DFT results

r2SCAN run on Fe3Rh4Ir [#51] finished: electrons per atom (filled shells, Fe 3d) = 6.5, band centre from the Fermi level (filled shells, Fe 3d) = -3.54 eV, electrons per atom (filled shells, Rh 4d) = 8.3, band centre from the Fermi level (filled shells, Rh 4d) = -3.00 eV, electrons per atom (filled shells, Ir 5d) = 7.9, band centre from the Fermi level (filled shells, Ir 5d) = -3.53 eV
r2SCAN run on TaNb3Se2 [#12] finished: electrons per atom (filled shells, Ta 5d) = 4.0, band centre from the Fermi level (filled shells, Ta 5d) = -2.22 eV, electrons per atom (filled shells, Nb 4d) = 4.3, band centre from the Fermi level (filled shells, Nb 4d) = -2.46 eV, electrons per atom (filled shells, Se 4p) = 4.3, band centre from the Fermi level (filled shells, Se 4p) = -5.04 eV
r2SCAN run on Mg2Co3Zn [#166] finished: electrons per atom (filled shells, Co 3d) = 7.9, band centre from the Fermi level (filled shells, Co 3d) = -2.21 eV, electrons per atom (filled shells, Zn 3d) = 10, band centre from the Fermi level (filled shells, Zn 3d) = -7.41 eV
r2SCAN run on Ni3Te2Se4 [#12] finished: electrons per atom (filled shells, Ni 3d) = 8.7, band centre from the Fermi level (filled shells, Ni 3d) = -2.56 eV, electrons per atom (filled shells, Te 5s) = 1.9, band centre from the Fermi level (filled shells, Te 5s) = -11.87 eV, electrons per atom (filled shells, Te 5p) = 4.0, band centre from the Fermi level (filled shells, Te 5p) = -3.92 eV
r2SCAN run on YScAl6 [P-6m2] finished: electrons per atom (filled shells, Y 4d) = 2.6, band centre from the Fermi level (filled shells, Y 4d) = -2.32 eV, electrons per atom (filled shells, Sc 3d) = 2.0, band centre from the Fermi level (filled shells, Sc 3d) = -1.84 eV, electrons per atom (filled shells, Al 3p) = 2.1, band centre from the Fermi level (filled shells, Al 3p) = -3.39 eV
r2SCAN+rVV10 run on C2H10As2N2O4 [C2/c] finished: electrons per atom (filled shells, C 2p) = 2.9, band centre from the valence band top (filled shells, C 2p) = -6.03 eV, electrons per atom (filled shells, H 1s) = 0.6, band centre from the valence band top (filled shells, H 1s) = -6.77 eV, electrons per atom (filled shells, As 4s) = 1.3, band centre from the valence band top (filled shells, As 4s) = -7.05 eV
r2SCAN+rVV10 run on Ba4TeS3 [Cmmm] finished: electrons per atom (filled shells, Ba 5p) = 6.0, band centre from the valence band top (filled shells, Ba 5p) = -12.09 eV, electrons per atom (filled shells, Te 5s) = 1.8, band centre from the valence band top (filled shells, Te 5s) = -9.06 eV, electrons per atom (filled shells, Te 5p) = 5.4, band centre from the valence band top (filled shells, Te 5p) = -0.78 eV
r2SCAN run on Pd8Sb2P [C2/m] finished: electrons per atom (filled shells, P 3p) = 3.5, band centre from the Fermi level (filled shells, P 3p) = -5.35 eV
r2SCAN+U run on CsMnPO3F3 [P21] finished: electrons per atom (filled shells, Cs 5p) = 6.0, band centre from the valence band top (filled shells, Cs 5p) = -6.20 eV, electrons per atom (filled shells, Mn 3d) = 4.8, band centre from the valence band top (filled shells, Mn 3d) = -3.33 eV, electrons per atom (filled shells, P 3p) = 1.0, band centre from the valence band top (filled shells, P 3p) = -5.72 eV
r2SCAN+rVV10 run on KICl2 [P21/c] finished: electrons per atom (filled shells, K 3p) = 6.0, band centre from the valence band top (filled shells, K 3p) = -12.09 eV, electrons per atom (filled shells, I 5p) = 4.8, band centre from the valence band top (filled shells, I 5p) = -1.54 eV, electrons per atom (filled shells, Cl 3p) = 5.5, band centre from the valence band top (filled shells, Cl 3p) = -2.11 eV
r2SCAN run on CaLa2SiN [#123] finished: electrons per atom (filled shells, N 2p) = 4.1, band centre from the Fermi level (filled shells, N 2p) = -3.35 eV
r2SCAN run on MnIr2Pt [#123] finished: electrons per atom (filled shells, Mn 3d) = 5.5, band centre from the Fermi level (filled shells, Mn 3d) = -2.84 eV, electrons per atom (filled shells, Ir 5d) = 8.0, band centre from the Fermi level (filled shells, Ir 5d) = -3.22 eV, electrons per atom (filled shells, Pt 5d) = 8.8, band centre from the Fermi level (filled shells, Pt 5d) = -4.16 eV
r2SCAN run on Ca2PbZrO6 [#146] finished: electrons per atom (filled shells, O 2p) = 5.1, band centre from the valence band top (filled shells, O 2p) = -1.35 eV
r2SCAN run on VPt4 [#87] finished: electrons per atom (filled shells, V 3d) = 3.8, band centre from the Fermi level (filled shells, V 3d) = -2.14 eV, electrons per atom (filled shells, Pt 5d) = 8.9, band centre from the Fermi level (filled shells, Pt 5d) = -3.65 eV
r2SCAN run on V12P7 [#174] finished: electrons per atom (filled shells, V 3d) = 4.1, band centre from the Fermi level (filled shells, V 3d) = -2.34 eV, electrons per atom (filled shells, P 3p) = 3.7, band centre from the Fermi level (filled shells, P 3p) = -5.01 eV
r2SCAN run on Cu2Au4ZnIn [#166] finished: electrons per atom (filled shells, Cu 3d) = 9.8, band centre from the Fermi level (filled shells, Cu 3d) = -2.61 eV, electrons per atom (filled shells, Au 5d) = 9.7, band centre from the Fermi level (filled shells, Au 5d) = -5.02 eV, electrons per atom (filled shells, Zn 3d) = 10, band centre from the Fermi level (filled shells, Zn 3d) = -7.82 eV
r2SCAN+rVV10 run on LaAgSn2Te4 [#10] finished: electrons per atom (filled shells, Ag 4d) = 9.9, band centre from the valence band top (filled shells, Ag 4d) = -4.03 eV, electrons per atom (filled shells, La 5d) = 1.9, electrons per atom (filled shells, La 4f) = 0.2, band centre from the valence band top (filled shells, La 4f) = -1.88 eV, electrons per atom (filled shells, Sn 5s) = 1.9
r2SCAN+rVV10 run on Sr2SbAs2 [P4/mbm] finished: electrons per atom (filled shells, As 4p) = 4.3, band centre from the Fermi level (filled shells, As 4p) = -1.80 eV
r2SCAN run on MgIn15Sn4 [#123] finished: electrons per atom (filled shells, Sn 5p) = 2.3, band centre from the Fermi level (filled shells, Sn 5p) = -3.02 eV
r2SCAN run on Sc4MnGa3 [#166] finished: electrons per atom (filled shells, Ga 4p) = 2.6, band centre from the Fermi level (filled shells, Ga 4p) = -2.35 eV
r2SCAN run on Pd5GaSi [#123] finished: electrons per atom (filled shells, Pd 4d) = 9.3, band centre from the Fermi level (filled shells, Pd 4d) = -2.88 eV, electrons per atom (filled shells, Ga 4s) = 1.2, band centre from the Fermi level (filled shells, Ga 4s) = -6.50 eV, electrons per atom (filled shells, Ga 4p) = 2.0, band centre from the Fermi level (filled shells, Ga 4p) = -3.64 eV
r2SCAN+U+rVV10 run on Fe2OsBr8 [#12] finished: electrons per atom (filled shells, Fe 3d) = 6.2, band centre from the valence band top (filled shells, Fe 3d) = -3.89 eV, electrons per atom (filled shells, Os 5d) = 6.3, band centre from the valence band top (filled shells, Os 5d) = -2.98 eV, electrons per atom (filled shells, Br 4p) = 5.4, band centre from the valence band top (filled shells, Br 4p) = -2.55 eV
r2SCAN run on Cu14AuSn [#38] finished: electrons per atom (filled shells, Sn 5p) = 3.3, band centre from the Fermi level (filled shells, Sn 5p) = -4.64 eV
r2SCAN run on Y2RuGe2 [#12] finished: electrons per atom (filled shells, Ge 4p) = 2.9, band centre from the Fermi level (filled shells, Ge 4p) = -3.00 eV
r2SCAN+U run on NaMn2H2Si3BO11 [P-1] finished: electrons per atom (filled shells, B 2p) = 1.0, band centre from the valence band top (filled shells, B 2p) = -7.13 eV, electrons per atom (filled shells, O 2p) = 5.1, band centre from the valence band top (filled shells, O 2p) = -4.43 eV
r2SCAN run on Sm2EuBeO5 [P21/c] finished: electrons per atom (filled shells, O 2p) = 4.9, band centre from the valence band top (filled shells, O 2p) = -5.48 eV
r2SCAN run on Ru2NbSn [#139] finished: electrons per atom (filled shells, Ru 4d) = 7.5, band centre from the Fermi level (filled shells, Ru 4d) = -2.78 eV, electrons per atom (filled shells, Nb 4d) = 4.0, band centre from the Fermi level (filled shells, Nb 4d) = -3.44 eV, electrons per atom (filled shells, Sn 5s) = 1.2, band centre from the Fermi level (filled shells, Sn 5s) = -9.13 eV
r2SCAN run on La3IrAu [#63] finished: electrons per atom (filled shells, Au 5d) = 9.6, band centre from the Fermi level (filled shells, Au 5d) = -4.94 eV
r2SCAN run on KCaHF2 [#123] finished: electrons per atom (filled shells, K 3p) = 6.0, band centre from the valence band top (filled shells, K 3p) = -13.02 eV, electrons per atom (filled shells, H 1s) = 1.6, band centre from the valence band top (filled shells, H 1s) = -0.69 eV, electrons per atom (filled shells, F 2p) = 5.8, band centre from the valence band top (filled shells, F 2p) = -3.70 eV
r2SCAN run on ZnRhTeO6 [#163] finished: electrons per atom (filled shells, Te 5p) = 1.2, band centre from the Fermi level (filled shells, Te 5p) = -6.44 eV, electrons per atom (filled shells, O 2p) = 5.0, band centre from the Fermi level (filled shells, O 2p) = -3.76 eV
r2SCAN+U run on Rb4CuZn3F12 [#139] finished: electrons per atom (filled shells, F 2p) = 5.8, band centre from the valence band top (filled shells, F 2p) = -2.91 eV
r2SCAN run on Rh2GeP [Pmc21] finished: electrons per atom (filled shells, P 3p) = 3.4, band centre from the Fermi level (filled shells, P 3p) = -4.92 eV